First-principles data

silicon (100) surface, initially bare with p(2×2) buckled dimers, with 1.7 × 10¹⁴ F atoms/cm² adsorbed, lateral cell area of 1.18 nm²; r2SCAN+rVV10 (remark: from a provisional projection); average ICOHP of the F-Si bonds for added F coordinated to 1 Si -8.02 eV; average F–Si ICOBI of added F atoms coordinated to 1 Si 0.65
Si$_{0.5}$Ge$_{0.5}$(100)-(2×1), with one Cl on each dimer atom, after replacing 1.6 Cl per nm² by F, lateral cell area of 1.23 nm²; r2SCAN+rVV10 (remark: from a provisional projection; one random arrangement of the alloy); average ICOHP of the F-Si bonds for added F coordinated to 1 Si -8.29 eV; average F–Si ICOBI of added F atoms coordinated to 1 Si 0.68
rearranged model of NH$_2$- and NH-bearing amorphous Si$_3$N$_4$ with F replacing NH$_2$ at an areal density of 2.6 nm⁻², lateral cell area of 1.16 nm²; r2SCAN+rVV10 (remark: from a provisional projection; one patch of a glass that a learned potential made); average ICOHP of the F-Si bonds for added F coordinated to 1 Si -8.62 eV; average F–Si ICOBI of added F atoms coordinated to 1 Si 0.64